Computed values

Task: estimate the DFT-PBEsol result for a (010) surface slab of Hf3Pt2PdZnIn2 (approximately 13 Å in thickness, {10-10}-oriented in the parent hexagonal frame, aluminum in place of the outermost indium).
Answer: workfunction 4.18 eV

Task: estimate the hybrid DFT (HSE06) result for the (11-20) surface of Ni2AuInSb (P3m1) (4.2 Å film).
Answer: workfunction 4.64 eV

Q: What does hybrid DFT (HSE06) give for V3SiC(110) (Cmcm) (5.8 Å thick film)?
A: The workfunction is 3.57 eV.

Q: What does r2SCAN+SOC give for RuCu2Al6(10-11) (P-3m1) (9.9 Å thick film)?
A: The workfunction is 4.07 eV.

Q: What does DFT-PBEsol give for a (010) film of Ta5Sn (about 14 Å thick ({110} on the underlying cubic axes))?
A: The workfunction is 5.05 eV.

Task: estimate the DFT-PBEsol result for IrAl2(001) (Cmcm) (12.4 Å thick film).
Answer: workfunction 4.27 eV

Q: What does TM give for the (110) surface of Ta2Pt (I4/mmm) (9.9 Å film)?
A: The workfunction is 4.39 eV.

Q: What does MGGAC give for TiAuAl(110) (I4mm) (4.1 Å thick film)?
A: The workfunction is 4.51 eV.